{"formula": "ordered In0.5Ga0.5Se", "sg": "Pmn21, No. 31", "case": "on the lattice of InGaS2", "xc": "PBEsol", "theoretical band gap Eg [eV]": 0.50}
{"formula": "Ru2W3C2N3", "sg": "P-6m2", "xc": "HSE06", "theoretical band gap Eg [eV]": 0.00}